Simulation summary

Compound & Symmetry & Case & Method & Result & measured \\
\hline
SnSi$_{3}$CGe$_{3}$ & Cm & - & PET-OMAD-S (machine-learned potential) & wavenumber of the lowest-lying optical phonon at the Brillouin zone centre (negative if imaginary) 49.80 cm⁻¹ & - \\
PbCdI4 & P3m1 & - & PBE+D3(BJ) & wavenumber of the lowest-lying optical phonon at the Brillouin zone centre (negative if imaginary) 15.76 cm⁻¹; average electronic part of the relative permittivity 5.859; n$_{∞}$ (orientational average) 2.421 & - \\
ferroelectric NbLiO$_{3}$ & R3c & - & GGA-PBEsol & wavenumber of the lowest-lying optical phonon at the Brillouin zone centre (negative if imaginary) 149.0 cm⁻¹; average electronic part of the relative permittivity 5.482; n$_{∞}$ (orientational average) 2.341; optical anisotropy Δn (n$_{e}$ − n$_{o}$) -0.036 & electronic permittivity 4.5 (single crystal, at 1060 nm, square of refractive index at 1.06 um), refractive index 2.2 (average index), size of the birefringence 0.09 (single crystal, at 589 nm) \\
BaSrTa2O6 & Amm2 & - & SevenNet-0 (machine-learned potential) & wavenumber of the lowest-lying optical phonon at the Brillouin zone centre (negative if imaginary) 54.84 cm⁻¹ & - \\
GaInAs$_{2}$ & P3m1 & (11$\bar{2}$0) biaxial strain, ε = +1.5% & r²SCAN & wavenumber of the lowest-lying optical phonon at the Brillouin zone centre (negative if imaginary) 47.83 cm⁻¹ & - \\
MoSiC$_{2}$ & R3m & - & MACE-MPA-0 (machine-learned potential) & wavenumber of the lowest-lying optical phonon at the Brillouin zone centre (negative if imaginary) 141.2 cm⁻¹ & - \\
Si$_{5}$Ge$_{3}$ & P$\bar{4}$3m & external pressure of 1.5 GPa & r²SCAN & wavenumber of the lowest-lying optical phonon at the Brillouin zone centre (negative if imaginary) 106.2 cm⁻¹ & - \\
Ni$_{4}$Pt$_{2}$PdCo & Pmmm & - & EAM (force field) & wavenumber of the lowest-lying optical phonon at the Brillouin zone centre (negative if imaginary) 89.01 cm⁻¹ & - \\